First-principles data

3C-carborundum in F-43m, #216, temperature: 300 | HSE06 | lattice thermal conductivity in its best direction at 300 K by the Boltzmann equation in HSE06 517.82 W/(m K) | mean lattice thermal conductivity with one isotope of each element at 300 K by the Boltzmann equation in HSE06 615.14 W/(m K) | share of the heat-carrying phonons' scattering that is by four-phonon collisions at 300 K by the Boltzmann equation in HSE06 1.3 % | free path beyond which half of the heat is carried at 300 K by the Boltzmann equation in HSE06 479.6 nm | lattice thermal conductivity along a at 300 K by the Boltzmann equation in HSE06 517.82 W/(m K) | lattice thermal conductivity along b at 300 K by the Boltzmann equation in HSE06 517.82 W/(m K); vs measured: thermal conductivity 4.9 W/(cm K) (β)
hexagonal barium tin iridium oxide BaSnIr2O6 in P63/m, #176, temperature: 300 | HSE06 | lattice thermal conductivity in its best direction at 300 K by the Boltzmann equation in HSE06 23.87 W/(m K) | mean lattice thermal conductivity with one isotope of each element at 300 K by the Boltzmann equation in HSE06 18.02 W/(m K) | share of the heat-carrying phonons' scattering that is by four-phonon collisions at 300 K by the Boltzmann equation in HSE06 3.8 % | free path beyond which half of the heat is carried at 300 K by the Boltzmann equation in HSE06 58.6 nm | lattice thermal conductivity along a at 300 K by the Boltzmann equation in HSE06 23.87 W/(m K) | lattice thermal conductivity along b at 300 K by the Boltzmann equation in HSE06 23.87 W/(m K)
monoclinic lanthanum dititanate, temperature: 300 | HSE06 | lattice thermal conductivity in its best direction at 300 K by the Boltzmann equation in HSE06 2.30 W/(m K) | mean lattice thermal conductivity with one isotope of each element at 300 K by the Boltzmann equation in HSE06 1.78 W/(m K) | share of the heat-carrying phonons' scattering that is by four-phonon collisions at 300 K by the Boltzmann equation in HSE06 12.6 % | free path beyond which half of the heat is carried at 300 K by the Boltzmann equation in HSE06 7.9 nm | lattice thermal conductivity along a at 300 K by the Boltzmann equation in HSE06 2.30 W/(m K) | lattice thermal conductivity along b at 300 K by the Boltzmann equation in HSE06 1.98 W/(m K)
hexagonal holmium tantalum oxide HoTa3O6 in P6322, #182, temperature: 300 | HSE06 | lattice thermal conductivity in its best direction at 300 K by the Boltzmann equation in HSE06 37.93 W/(m K) | mean lattice thermal conductivity with one isotope of each element at 300 K by the Boltzmann equation in HSE06 28.31 W/(m K) | share of the heat-carrying phonons' scattering that is by four-phonon collisions at 300 K by the Boltzmann equation in HSE06 4.6 % | free path beyond which half of the heat is carried at 300 K by the Boltzmann equation in HSE06 65.2 nm | lattice thermal conductivity along a at 300 K by the Boltzmann equation in HSE06 37.93 W/(m K) | lattice thermal conductivity along b at 300 K by the Boltzmann equation in HSE06 37.93 W/(m K)
tetragonal AlTi2AsO8 in I-42d, #122, temperature: 300 | HSE06 | lattice thermal conductivity in its best direction at 300 K by the Boltzmann equation in HSE06 19.20 W/(m K) | mean lattice thermal conductivity with one isotope of each element at 300 K by the Boltzmann equation in HSE06 18.58 W/(m K) | share of the heat-carrying phonons' scattering that is by four-phonon collisions at 300 K by the Boltzmann equation in HSE06 3.8 % | free path beyond which half of the heat is carried at 300 K by the Boltzmann equation in HSE06 87.3 nm | lattice thermal conductivity along a at 300 K by the Boltzmann equation in HSE06 19.20 W/(m K) | lattice thermal conductivity along b at 300 K by the Boltzmann equation in HSE06 19.20 W/(m K)
trigonal WSiP3 in P-3m1, #164, temperature: 300 | HSE06+D3 | lattice thermal conductivity in its best direction at 300 K by the Boltzmann equation in HSE06 90.00 W/(m K) | mean lattice thermal conductivity with one isotope of each element at 300 K by the Boltzmann equation in HSE06 64.71 W/(m K) | share of the heat-carrying phonons' scattering that is by four-phonon collisions at 300 K by the Boltzmann equation in HSE06 6.0 % | free path beyond which half of the heat is carried at 300 K by the Boltzmann equation in HSE06 166.4 nm | lattice thermal conductivity along a at 300 K by the Boltzmann equation in HSE06 90.00 W/(m K) | lattice thermal conductivity along b at 300 K by the Boltzmann equation in HSE06 90.00 W/(m K)
orthorhombic thorium osmium phosphide ThOs2P2 in Pnma, #62, temperature: 300 | HSE06 | lattice thermal conductivity in its best direction at 300 K by the Boltzmann equation in HSE06 15.22 W/(m K) | mean lattice thermal conductivity with one isotope of each element at 300 K by the Boltzmann equation in HSE06 12.90 W/(m K) | share of the heat-carrying phonons' scattering that is by four-phonon collisions at 300 K by the Boltzmann equation in HSE06 4.8 % | free path beyond which half of the heat is carried at 300 K by the Boltzmann equation in HSE06 82.0 nm | lattice thermal conductivity along a at 300 K by the Boltzmann equation in HSE06 11.89 W/(m K) | lattice thermal conductivity along b at 300 K by the Boltzmann equation in HSE06 15.22 W/(m K)
LuCuO2 in R-3m, temperature: 300 | HSE06 | lattice thermal conductivity in its best direction at 300 K by the Boltzmann equation in HSE06 34.94 W/(m K) | mean lattice thermal conductivity with one isotope of each element at 300 K by the Boltzmann equation in HSE06 27.74 W/(m K) | share of the heat-carrying phonons' scattering that is by four-phonon collisions at 300 K by the Boltzmann equation in HSE06 8.6 % | free path beyond which half of the heat is carried at 300 K by the Boltzmann equation in HSE06 225.4 nm | lattice thermal conductivity along a at 300 K by the Boltzmann equation in HSE06 23.66 W/(m K) | lattice thermal conductivity along b at 300 K by the Boltzmann equation in HSE06 23.66 W/(m K)
cubic beryllium cobalt selenide Be3CoSe4 in P-43m, #215, temperature: 300 | HSE06 (remark: without scattering by spins) | lattice thermal conductivity in its best direction at 300 K by the Boltzmann equation in HSE06 39.36 W/(m K) | mean lattice thermal conductivity with one isotope of each element at 300 K by the Boltzmann equation in HSE06 46.23 W/(m K) | lattice thermal conductivity along a at 300 K by the Boltzmann equation in HSE06 39.36 W/(m K) | lattice thermal conductivity along b at 300 K by the Boltzmann equation in HSE06 39.36 W/(m K) | lattice thermal conductivity along c at 300 K by the Boltzmann equation in HSE06 39.36 W/(m K)
Ba3Lu4O9 in R3, temperature: 300 | HSE06 | lattice thermal conductivity in its best direction at 300 K by the Boltzmann equation in HSE06 1.55 W/(m K) | mean lattice thermal conductivity with one isotope of each element at 300 K by the Boltzmann equation in HSE06 1.43 W/(m K) | share of the heat-carrying phonons' scattering that is by four-phonon collisions at 300 K by the Boltzmann equation in HSE06 6.6 % | free path beyond which half of the heat is carried at 300 K by the Boltzmann equation in HSE06 5.3 nm | lattice thermal conductivity along a at 300 K by the Boltzmann equation in HSE06 1.37 W/(m K) | lattice thermal conductivity along b at 300 K by the Boltzmann equation in HSE06 1.37 W/(m K)
orthorhombic zinc germanium dinitride, temperature: 300 | HSE06 | lattice thermal conductivity in its best direction at 300 K by the Boltzmann equation in HSE06 67.44 W/(m K) | mean lattice thermal conductivity with one isotope of each element at 300 K by the Boltzmann equation in HSE06 68.96 W/(m K) | share of the heat-carrying phonons' scattering that is by four-phonon collisions at 300 K by the Boltzmann equation in HSE06 3.5 % | free path beyond which half of the heat is carried at 300 K by the Boltzmann equation in HSE06 463.4 nm | lattice thermal conductivity along a at 300 K by the Boltzmann equation in HSE06 60.47 W/(m K) | lattice thermal conductivity along b at 300 K by the Boltzmann equation in HSE06 64.10 W/(m K)
ZnMnSe2 in I-42d, temperature: 300 | HSE06 (remark: without scattering by spins) | lattice thermal conductivity in its best direction at 300 K by the Boltzmann equation in HSE06 11.64 W/(m K) | mean lattice thermal conductivity with one isotope of each element at 300 K by the Boltzmann equation in HSE06 11.86 W/(m K) | lattice thermal conductivity along a at 300 K by the Boltzmann equation in HSE06 11.57 W/(m K) | lattice thermal conductivity along b at 300 K by the Boltzmann equation in HSE06 11.57 W/(m K) | lattice thermal conductivity along c at 300 K by the Boltzmann equation in HSE06 11.64 W/(m K)
trigonal potassium magnesium aluminum phosphide KMgAlP2 in P3m1, #156, temperature: 300 | HSE06 | lattice thermal conductivity in its best direction at 300 K by the Boltzmann equation in HSE06 7.55 W/(m K) | mean lattice thermal conductivity with one isotope of each element at 300 K by the Boltzmann equation in HSE06 5.87 W/(m K) | share of the heat-carrying phonons' scattering that is by four-phonon collisions at 300 K by the Boltzmann equation in HSE06 10.2 % | free path beyond which half of the heat is carried at 300 K by the Boltzmann equation in HSE06 21.4 nm | lattice thermal conductivity along a at 300 K by the Boltzmann equation in HSE06 7.55 W/(m K) | lattice thermal conductivity along b at 300 K by the Boltzmann equation in HSE06 7.55 W/(m K)
trigonal scandium indium oxide Sc4In2O9 in P-3c1, #165 | HSE06 | lattice thermal conductivity in its best direction at 300 K by the Boltzmann equation in HSE06 9.70 W/(m K)
orthorhombic potassium cuprate(III) (KCuO2) in Cmcm, #63, temperature: 300 | HSE06 | lattice thermal conductivity in its best direction at 300 K by the Boltzmann equation in HSE06 14.91 W/(m K) | mean lattice thermal conductivity with one isotope of each element at 300 K by the Boltzmann equation in HSE06 6.62 W/(m K) | share of the heat-carrying phonons' scattering that is by four-phonon collisions at 300 K by the Boltzmann equation in HSE06 15.9 % | free path beyond which half of the heat is carried at 300 K by the Boltzmann equation in HSE06 8.1 nm | lattice thermal conductivity along a at 300 K by the Boltzmann equation in HSE06 1.80 W/(m K) | lattice thermal conductivity along b at 300 K by the Boltzmann equation in HSE06 2.87 W/(m K)
cubic Au3Ge2Si3P6 in I-43m, #217, temperature: 300 | HSE06 | lattice thermal conductivity in its best direction at 300 K by the Boltzmann equation in HSE06 0.50 W/(m K) | mean lattice thermal conductivity with one isotope of each element at 300 K by the Boltzmann equation in HSE06 0.52 W/(m K) | share of the heat-carrying phonons' scattering that is by four-phonon collisions at 300 K by the Boltzmann equation in HSE06 18.0 % | free path beyond which half of the heat is carried at 300 K by the Boltzmann equation in HSE06 1.6 nm | lattice thermal conductivity along a at 300 K by the Boltzmann equation in HSE06 0.50 W/(m K) | lattice thermal conductivity along b at 300 K by the Boltzmann equation in HSE06 0.50 W/(m K)